First-principles data

According to r²SCAN, a Zn atom (bonded to 4 O; 3.45 Å from the defect) at interstitial H (charge +1; as a hydroxyl; nearest metals In at 2.6 Å, In at 2.6 Å, In at 2.7 Å, In at 2.8 Å and Zn at 3.5 Å) in amorphous In-Ga-Zn-O (In:Ga:Zn = 5:1:6) (remark: not checked against measurements; a learned potential made the glass; includes a lasting rearrangement of the glass; without the cell's charged background, about 0.2 eV higher per unit of positive charge; with the core hole its sign may differ) has a Zn 1s XPS binding energy shift (initial-state approximation) referenced to the mean of all Zn sites in the defect-free film of -0.18 eV and an initial-state ΔBE(Zn 1s) vs. the same atom without the defect of -0.18 eV.
According to r²SCAN, a Zn atom (bonded to 5 O; to 4 O without the defect; 3.52 Å from the defect) at an O vacancy (charge 0; the missing O was bonded to 1 In and 3 Zn; nearest metals Zn at 1.7 Å, In at 1.9 Å, Zn at 2.1 Å, Zn at 2.4 Å and Zn at 3.2 Å) in amorphous oxide of In and Zn in the atomic ratio 1:3 (remark: not checked against measurements; a learned potential made the glass; it may ionize in a larger cell; with the core hole its sign may differ) has a Zn 1s XPS binding energy shift (initial-state approximation) referenced to the mean of all Zn sites in the defect-free film of 0.02 eV and an initial-state ΔBE(Zn 1s) vs. the same atom without the defect of 0.02 eV.
According to r²SCAN, a Zn atom (bonded to 4 O; to 5 O without the defect; 2.50 Å from the defect) at an O vacancy (charge 0; the missing O was bonded to 1 In, 2 Ga and 1 Zn; nearest metals Ga at 1.6 Å, In at 2.1 Å, Ga at 2.2 Å, Zn at 2.5 Å and Ga at 2.9 Å) in amorphous InGaZnO4 of low density (4.75 g/cm³) (remark: not checked against measurements; a learned potential made the glass; with the core hole its sign may differ) has a Zn 1s XPS binding energy shift (initial-state approximation) referenced to the mean of all Zn sites in the defect-free film of 0.52 eV and an initial-state ΔBE(Zn 1s) vs. the same atom without the defect of 0.23 eV.
At the r²SCAN level, a Zn atom (bonded to 5 O; 3.16 Å from the defect) at interstitial H (charge -1; as H on metal; nearest metals In at 1.8 Å, In at 1.9 Å, Zn at 2.2 Å, Zn at 2.9 Å and Zn at 3.2 Å) in amorphous In-Ga-Zn-O (In:Ga:Zn = 1:1:2) (remark: not checked against measurements; a learned potential made the glass; usually not the lowest form at this charge; includes a lasting rearrangement of the glass; without the cell's charged background, about 0.2 eV higher per unit of positive charge; with the core hole its sign may differ) shows a Zn 1s XPS binding energy shift (initial-state approximation) referenced to the mean of all Zn sites in the defect-free film of -0.58 eV and an initial-state ΔBE(Zn 1s) vs. the same atom without the defect of 0.00 eV.